First-principles data

Calculations on La2Cr4SiGe3C2 in I4mm with rev-vdW-DF2 (remark: doubtful: it includes the strain energy of another functional's geometry) yield a formation energy referenced to the P4/mmm phases of LaCr2Si2C and LaCr2Ge2C of 6.673 meV atom⁻¹.